DFT results

dissociative electron attachment to gas-phase CH3CF2 forming CH3⁻ and CF2, parent molecule: 1,1-difluoroethyl radical / r2SCAN-D4//ωB97X-D3(BJ) (remark: not checked against measurements) / thermochemical threshold energy at 0 K: 2.84 eV
hydroxylated monoclinic HfO2(-111) surface (2.3 terminal OH/nm², 2.3 bridging OH/nm²), C atom (in C3H9HfNO; bonded to 3 H and N) of the adsorbed product of the step (O)2Hf(NEtMe)2* + H2O → (O)2Hf(NEtMe)(OH)* + HNEtMe (earlier: Hf(NEtMe)4 binds at O-H and loses NEtMe as HNEtMe, then the grafted group loses NEtMe as HNEtMe to another O-H), θ = 0.76 nm⁻² / r2SCAN ΔSCF on r2SCAN+rVV10 geometries (remark: its lab check passed, but had no case like this; the product may have lower forms) / core-level C 1s binding energy (from the vacuum level of the adsorbate-free surface, calibrated to one measured line): 290.61 eV
SiHN(CH3)2(ads) → N(CH3)2(ads) + SiH(ads) on RhSi(011) with Si termination, MnP structure type, axes b < a < c / optB88-vdW//rev-vdW-DF2 (remark: not checked against measurements) / reaction energy (each species adsorbed separately): 0.54 eV
a-InGaZnO4 (low density, 4.75 g/cc), O atom (of a hydroxyl; neighbours Zn at 2.00 Å (which has 4 O), Ga at 2.17 Å (5 O), In at 2.17 Å (5 O); H at 0.977 Å; 0.98 Å from the defect) at interstitial H (charge -1; as a hydroxyl; nearest metals Zn at 2.3 Å, In at 2.6 Å, In at 2.7 Å, In at 2.8 Å and Ga at 2.9 Å) / LAK ΔSCF on r2SCAN geometries (remark: a learned potential made the glass; metals trap two of the electrons, and in HSE06 such forms are almost never as stable as charge +1; includes a lasting rearrangement of the glass; without the cell's charged background, about 0.2 eV higher per unit of positive charge) / core-level O 1s binding-energy shift (relative to its element's mean in the defect-free film): 1.40 eV
amorphous multicomponent oxide with In, Ga and Zn cations in a mole ratio of 1:3:2, O atom (of those within 4 Å) whose 1s level changes most at an O vacancy holding one H (charge -1; with two electrons trapped on metals) / LAK ΔSCF on r2SCAN geometries (remark: not checked against measurements; a learned potential made the glass; without the cell's charged background, about 0.2 eV higher per unit of positive charge; some sites may ionize in a larger cell; some sites aren't minima in HSE06; some sites include a lasting rearrangement of the glass; most sites are probably less stable than at charge +1) / core-level O 1s binding-energy shift (relative to its element's mean in the defect-free film, mean over 17 sites): -0.32 eV / core-level O 1s binding-energy shift (relative to its element's mean in the defect-free film, lowest of 17 sites): -1.19 eV / core-level O 1s binding-energy shift (relative to its element's mean in the defect-free film, highest of 17 sites): 0.41 eV
β-Si3N4 (space group P63/m), vacancy of Si next to interstitial O, charge -3, spin 1/2, about Cs symmetry, nucleus: Si with 4 N at 1.62 to 1.79 Å, 4.82 Å from the atom with the most spin / DD-PBE0 on HSE06 geometries (remark: the isotropic part lacks core polarization) / isotropic ²⁹Si hyperfine coupling a: -2.37 MHz / axial ²⁹Si hyperfine coupling b (A∥ = a + 2b): -0.28 MHz
gas-phase dissociative ionization e⁻ + AuMe(CNMe) → Au(CNMe)⁺ + CH3 + 2 e⁻, CNMe: methyl isocyanide / ωB97M-V//ωB97X-D3(BJ) (remark: not checked against measurements) / thermochemical threshold energy at 0 K: 9.66 eV
wurtzite AlN with Be on 25% of the cation sites and Ti on 25% of the cation sites, stress-free, one quasi-random Al24Be12Ti12N48 cell / HSE (remark: linear only in small strains) / longitudinal sound speed along c at open circuit: 7.98 km/s
Al(CH3)2* + MoO2Cl2* → Al(CH3)2Cl* + MoO2Cl* on Mo(321) / r2SCAN+rVV10//rev-vdW-DF2 (remark: this method puts whole depositions too far uphill) / reaction energy (each species adsorbed separately): 0.03 eV
bare rutile TiO2(110), N atom (in C6H18HfN3; bonded to 2 C and Hf, and to Ti of the surface) of the adsorbed product of the step Hf(NMe2)4 → Hf(NMe2)3* + NMe2*, coverage 0.87 per nm² / HSE06 ΔSCF on r2SCAN+rVV10 geometries (remark: its lab check passed, but had no case like this; the product may have lower forms) / core-level N 1s binding energy (from the vacuum level of the adsorbate-free surface, calibrated to one measured line): 404.04 eV
interstitial N2 in amorphous In-Zn-O (In:Zn = 1:3), at a void-edge site hosting molecular N2 at q = 0, neither N coordinated to a metal, E_F = E_C, N2 gas reference / HISS (remark: a learned potential made the glass; not checked against measurements; without dispersion; one site in one model) / formation energy (charge 0): 1.94 eV
elementary step Ir(CO)* + * → Ir* + CO* on Ir(111) / harmonic transition-state theory on rev-vdW-DF2 (remark: this method missed its lab check on barriers) / log10 of the forward rate constant in s⁻¹ (200 °C): 7.4 / log10 of the forward rate constant in s⁻¹ (300 °C): 8.2 / log10 of the forward rate constant in s⁻¹ (400 °C): 8.8 / log10 of the backward rate constant in s⁻¹ (300 °C, per site at unit coverages): 9.5